Simulation summary

Formula & Space group & Functional & Result \\
\hline
GdTa4O12 & Pm, no. 6 & r²SCAN & hole effective mass at 7 degrees from the crystallographic c direction 2.5 m0; effective mass of holes at 7° to the bc-plane normal 5.7 m0; effective mass of holes in the b direction 18 m0 \\
KYHP3O10 & P-1 & r²SCAN & hole effective mass at 8° from the a axis 4.1 m0; hole effective mass at 15 degrees from the crystallographic c direction 8.9 m0; hole effective mass at 8° from the normal to the ac plane 13 m0 \\
LiSeF5 & Cc & r²SCAN & hole mass 3° off [10−1] 4.0 m0; hole mass 11° off [101] 38 m0 \\
Pd3(AsO4)2 & P-1, no. 2 & r²SCAN & hole mass 12° off [101] 3.2 m0; hole mass 23° off [10−1] 6.7 m0; hole effective mass at 3° from the normal to the ac plane 23 m0 \\
SrGaTaO5 & C2/c, no. 15 & r²SCAN & mh* along [101] 2.1 m0; hole mass 4° off [10−1] 2.9 m0; effective mass of holes in the b direction 8.3 m0 \\
FeTaO4 & Pbcn & r2SCAN+U & effective mass of holes in the b direction 0.90 m0; hole effective mass along the a axis 2.7 m0; hole effective mass along [001] 3.5 m0 \\
rubidium germanium chloride (RbGeCl3) & P21/m, no. 11 & r2SCAN+rVV10 & hole effective mass at 2° from the a axis 1.3 m0; effective mass of holes in the b direction 4.0 m0; hole mass 2° off the ab-plane normal 8.9 m0 \\
C18H16N4O2S & P1, no. 1 & r2SCAN+rVV10 & hole effective mass at 9° from the a axis 2.0 m0; hole mass 7° off [011] 6.0 m0 \\